Simulation summary

HSE06 on r²SCAN geometries gives a Ga atom (bonded to 4 O; 3.82 Å from the defect) at interstitial H (charge +1; as a hydroxyl; nearest metals Ga at 2.5 Å, Zn at 2.5 Å, Ga at 2.7 Å, Ga at 3.4 Å and In at 3.4 Å) in melt-quenched amorphous InGaZnO4 (quench rate 270 K/ps) (remark: such values missed their lab check; a learned potential made the glass) a quadrupole coupling C_Q of ⁷¹Ga of -24.7 MHz.